First-principles data

Calculations on Rb3TbEr2S6 in C2/m with r²SCAN+rVV10 yield a volume of 26.6 Å³/atom.
Calculations on SrCuAs2O7 in P21/c with DFT (r2SCAN) yield a bulk modulus of 64 GPa.
With r²SCAN shifted to the HSE06 gap, we obtain for chalcopyrite AgGaSe2 in I-42d a computed onset above band gap of 0.16 eV, an onset of direct absorption at 10 per μm of 2.72 eV, a direct absorption at 589 nm of 5.1 per μm and an efficiency of an ideal solar cell 0.5 μm thick by direct absorption of 28.5 %.
With DFT (r2SCAN), we obtain for RbKCl2F2 in I4mm an electrons per atom (filled shells, F 2p) of 5.8 and a band centre from the valence band top (filled shells, F 2p) of -1.08 eV.
With r²SCAN+U, we obtain for MgV4O4(PO4)4 in P-1 an other spins edge below the valence band top of 1.42 eV and an other spins edge above the conduction band bottom of 0.37 eV.
Calculations on BaCaZr2O6 in Imm2 with DFT (r2SCAN) yield an energy of formation of -3.55 eV/atom.
With r²SCAN+rVV10 shifted to the HSE06 gap, we obtain for C5H6O3 in P21/c a refractive index at 589 nm (at 44° from a) of 1.53, a refractive index at 589 nm (along b) of 1.64 and a refractive index at 589 nm (at 26° from c) of 1.67.
Calculations on Cs2Sr2NpS6 in C2/m with r²SCAN+rVV10 yield a largest spin moment within a sphere of 1.68 μB.
Calculations on plutonium(III) oxysulfide in P-3m1 with hybrid DFT (HSE06) yield a computed least direct gap of 2.28 eV.
With r²SCAN+rVV10, we obtain for RbYNiS3 in P21/m an energy above hull of 84 meV/atom, a cohesive energy of 4.76 eV/atom and a density of 3.55 g/cm³.
Calculations on Ac2Zr2O7 in Fd-3m with r²SCAN shifted to the HSE06 gap yield an onset of direct absorption at 10 per μm of 6.33 eV, a direct absorption at 589 nm of 0.00 per μm and an efficiency of an ideal solar cell 0.5 μm thick by direct absorption of 0.0 %.
Calculations on La3RhCu in P21/c with DFT (r2SCAN) yield a mean Bader basin volume (La) of 27.6 Å³, a mean Bader basin volume (Rh) of 29.2 Å³ and a mean Bader basin volume (Cu) of 27.9 Å³.